* cubic TbH2, (111) in-plane biaxial strain of -0.75%: GGA-PBEsol (remark: not the ground state; doubtful: the cells may differ in a second way, such as a distortion that only some of them made, so their differences needn't come from the stated change) density of electronic states g(E) within roughly 0.2 eV on either side of the Fermi level 2.672 states/eV per atom